DFT results

According to PBEsol on r²SCAN geometries, vacancy-mediated scandium diffusion in IrAl (Pm-3m) (on Al's site, paired with a vacancy of Al) (remark: not checked against measurements) has a solute-vacancy binding energy (positive if they attract) of 0.00 eV.
At the RPBE on r²SCAN geometries level, vacancy-mediated tantalum diffusion in vanadium mononitride (VN) (P-6m2) (on V's site, paired with a vacancy of V) (remark: not checked against measurements) shows a solute-vacancy binding energy (positive if they attract) of 0.57 eV.
According to RPBE on r²SCAN geometries, vacancy-mediated cadmium diffusion in titanium disilicide (TiSi2) (Fddd) (on Si's site, paired with a vacancy of Si, axes a < b < c) (remark: not checked against measurements) has a solute-vacancy binding energy (positive if they attract) of 0.54 eV.
According to optB86b-vdW on r²SCAN geometries, W migration by the vacancy mechanism in NbB2 (P6/mmm) (on Nb's site, paired with a vacancy of Nb) (remark: not checked against measurements) has a solute-vacancy binding energy (positive if they attract) of 0.16 eV.
According to r2SCAN meta-GGA, Cr migration by the vacancy mechanism in MoSi2 (I4/mmm) (on Mo's site, paired with a vacancy of Mo) (remark: not checked against measurements; may not be converged with the cell's size) has a solute-vacancy binding energy (positive if they attract) of 0.02 eV.
According to r2SCAN meta-GGA, Sn migration by the vacancy mechanism in WC (P-6m2) (on W's site, paired with a vacancy of W) (remark: not checked against measurements) has a solute-vacancy binding energy (positive if they attract) of 0.77 eV.
At the optB86b-vdW on r²SCAN geometries level, vacancy-mediated zinc diffusion in tantalum heminitride (Ta2N) (P-31m) (on Ta's site, paired with a vacancy of Ta) (remark: not checked against measurements) shows a solute-vacancy binding energy (positive if they attract) of 0.23 eV.
According to RPBE on r²SCAN geometries, vacancy-mediated indium diffusion in trimolybdenum silicide (Mo3Si) (Pm-3n) (on Mo's site, paired with a vacancy of Mo) (remark: not checked against measurements) has a solute-vacancy binding energy (positive if they attract) of 1.62 eV.
According to PBEsol on r²SCAN geometries, vacancy-mediated osmium diffusion in hafnium monocarbide (HfC) (Fm-3m) (on C's site, paired with a vacancy of C) (remark: not checked against measurements) has a solute-vacancy binding energy (positive if they attract) of 0.63 eV.
According to RPBE on r²SCAN geometries, Pt migration by the vacancy mechanism in ZrSi2 (Cmcm) (on Si's site, paired with a vacancy of Si, axes c < a < b) (remark: not checked against measurements) has a solute-vacancy binding energy (positive if they attract) of -0.23 eV.
At the optB86b-vdW on r²SCAN geometries level, Rh migration by the vacancy mechanism in Ti (P63/mmc) (on Ti's site, paired with a vacancy of Ti) (remark: not checked against measurements) shows a solute-vacancy binding energy (positive if they attract) of 0.19 eV.
According to optB86b-vdW on r²SCAN geometries, vacancy-mediated rhodium diffusion in tantalum mononitride (TaN) (P-6m2) (on N's site, paired with a vacancy of N) (remark: not checked against measurements) has a solute-vacancy binding energy (positive if they attract) of 1.02 eV.
According to optB86b-vdW on r²SCAN geometries, Si migration by the vacancy mechanism in IrO2 (P42/mnm) (on Ir's site, paired with a vacancy of Ir) (remark: not checked against measurements) has a solute-vacancy binding energy (positive if they attract) of 0.01 eV.
According to RPBE on r²SCAN geometries, vacancy-mediated cobalt diffusion in nickel disilicide (NiSi2) (Fm-3m) (starting from Co on Si's site and a vacancy of Si, whose lowest pair has Co moved to Ni's site) (remark: not checked against measurements; the host rearranges differently round the pair and the lone vacancy) has a solute-vacancy binding energy (positive if they attract) of 0.55 eV.
According to RPBE on r²SCAN geometries, vacancy-mediated calcium diffusion in niobium mononitride (NbN) (P-6m2) (on Nb's site, paired with a vacancy of Nb) (remark: not checked against measurements; a structure wasn't relaxed in its final electronic state) has a solute-vacancy binding energy (positive if they attract) of 0.76 eV.
According to r2SCAN meta-GGA, Sb migration by the vacancy mechanism in TiN (Fm-3m) (on Ti's site, paired with a vacancy of Ti) (remark: not checked against measurements) has a solute-vacancy binding energy (positive if they attract) of 0.37 eV.